Crystal	Symmetry	Method	Result
CuAg4Au4	#139	DFT (r2SCAN)	unscreened plasma energy of free electrons 8.00 eV; plasmonic quality −ε1/ε2 at 633 nm 5.3; sunlight absorbed by an opaque piece 17 %; daylight through a 10 nm film 57 %; width of hyperbolic range 0.00 eV; mean interband ε2 from 800 to 2500 nm 20
LaYMg2	#123	DFT (r2SCAN)	electrons per atom (filled shells, La 5d) 2.9; band centre from the Fermi level (filled shells, La 5d) -1.20 eV; electrons per atom (filled shells, La 4f) 0.1; band centre from the Fermi level (filled shells, La 4f) -0.68 eV; electrons per atom (filled shells, Y 4d) 2.3; band centre from the Fermi level (filled shells, Y 4d) -1.09 eV
FrAgPuSe3	#63	r2SCAN+rVV10	field gradient Vzz (Fr) 15.7 ×10²¹ V/m²; field gradient's asymmetry (Fr) 0.20; field gradient Vzz (Ag) -3.24 ×10²¹ V/m²; field gradient's asymmetry (Ag) 0.31
LiB15	#74	DFT (r2SCAN)	interband ε2 (3 eV) 5.1; interband ε2 (5 eV) 6.9
CaMnSnBr6	#163	r2SCAN+U+rVV10	nearest neighbours (Mn–Br) 2.70 Å; nearest neighbours (Ca–Br) 2.87 Å; nearest neighbours (Sn–Br) 2.98 Å
C13H17BrClNO2	#4	r2SCAN+rVV10	mean electron mass 3.60 m_e
BaNbO2N	#123	r2SCAN shifted to the HSE06 gap	refractive index at long wavelengths 2.91; electronic permittivity 8.48; refractive index at 589 nm 3.08; birefringence at long wavelengths 1.039; birefringence at 589 nm 1.831; onset of direct absorption at 1 per μm 1.24 eV
FeCoP	#189	DFT (r2SCAN)	field gradient Vzz (Fe) -6.15 ×10²¹ V/m²; field gradient's asymmetry (Fe) 0.83; field gradient Vzz (Co) 0.74 ×10²¹ V/m²; field gradient's asymmetry (Co) 0.12; quadrupole coupling size (Co) 7.53 MHz; highest NQR line (Co) 1.61 MHz
Cs2Mn(SO4)2·6H2O	P21/c	r2SCAN+U	nearest neighbours (H–O) 0.98 Å; nearest neighbours (S–O) 1.48 Å; nearest neighbours (Mn–O) 2.16 Å; nearest neighbours (Cs–O) 3.06 Å
KNiRhF5	Imma	r2SCAN+U	nearest neighbours (Ni–F) 1.98 Å; nearest neighbours (Rh–F) 1.99 Å; nearest neighbours (K–F) 2.70 Å
La2MgPd3Zn4	P-4m2	DFT (r2SCAN)	states at the Fermi level per eV per atom of its element (La 5d) 0.97; states at the Fermi level per eV per atom of its element (La 4f) 0.11; states at the Fermi level per eV per atom of its element (Pd 4d) 0.14; states at the Fermi level per eV per atom of its element (Zn 3d) 0.007
Yb3Ga4Ge6	#12	DFT (r2SCAN)	states at the Fermi level per eV per atom of its element (Yb 5d) 0.11; states at the Fermi level per eV per atom of its element (Yb 4f) 0.56; states at the Fermi level per eV per atom of its element (Ga 4s) 0.022; states at the Fermi level per eV per atom of its element (Ga 4p) 0.059; states at the Fermi level per eV per atom of its element (Ge 4s) 0.020; states at the Fermi level per eV per atom of its element (Ge 4p) 0.10
EuBeH4	#62	DFT (r2SCAN)	mean Bader charge (Eu) 1.52 e; mean Bader charge (Be) 1.62 e; mean Bader charge (H) -0.78 e
Rb2PtBr2F4	#139	r2SCAN shifted to the HSE06 gap	theoretical onset above band gap 1.08 eV; onset of direct absorption at 10 per μm 3.88 eV; direct absorption at 589 nm 0.00 per μm; efficiency of an ideal solar cell 0.5 μm thick by direct absorption 1.2 %
KNaCeF6	#147	r2SCAN shifted to the HSE06 gap	refractive index at 589 nm (across c) 1.60; refractive index at 589 nm (along c) 1.64
Sc3Pd2CuIn3	#189	DFT (r2SCAN)	states at the Fermi level per eV per atom of its element (Sc 3d) 0.78; states at the Fermi level per eV per atom of its element (Pd 4d) 0.11; states at the Fermi level per eV per atom of its element (Cu 3d) 0.052; states at the Fermi level per eV per atom of its element (In 5s) 0.024; states at the Fermi level per eV per atom of its element (In 5p) 0.34